Calculated properties

a mean-field microkinetic model on RPBE//rev-vdW-DF2 (worse than guessing on published processes) predicts that thermal ALD of MoSi2 on Si-terminated hexagonal MoSi2(10-11) from MoCl4, then SiH3CH3 (doses: 10 Pa for 2 s then 100 Pa for 10 s, with 5 s purges) (remark: this model missed its lab check; some by-products' volatility is assumed; saturation is unsure, as dense layers rebuild the surface; no growth of MoSi2, with solid C favoured; that may be false, as this functional puts deposition too far uphill; not yet steady) has a net Mo growth per cycle at 400 °C of -0.017 atoms/nm² and a net Si growth per cycle at 400 °C of -0.034 atoms/nm².
a mean-field microkinetic model on optB88-vdW//rev-vdW-DF2 (worse than guessing on published processes) gives thermal ALD of Mo on Mo(110) from Mo(CO)6, then (CH3)3CNH2 (doses: 10 Pa for 2 s then 100 Pa for 10 s, with 5 s purges) (remark: this model missed its lab check; the model has no sink for the precursor's carbon, so any that stays limits growth; saturation is unsure, as dense layers rebuild the surface; unlimited, CVD-like growth from an endless supply of gas, with solid C favoured) a net Mo growth per cycle at 300 °C of 94 atoms/nm².